Ga$_{4}$Al$_{2}$P$_{3}$N$_{3}$ in #21
functional: r²SCAN
theoretical energy band gap: 1.41 eV

low quartz (silicon(IV) oxide)
functional: GW (G0W0 from PBE)
theoretical energy band gap: 8.83 eV
lab value: band gap 9.0 eV (quartz, approximate)